We ran PW91 on the (11-20) face of CdHgZnSe3 in P3m1 (8.4 Å thick) and found that its EA is 4.42 eV.

We ran PET-OMAD-S+D3(BJ) (machine-learned potential) on WMoS2Se2 in Pm (remark: without LO-TO splitting) and found that its top zone-centre optical mode is 432 cm-1.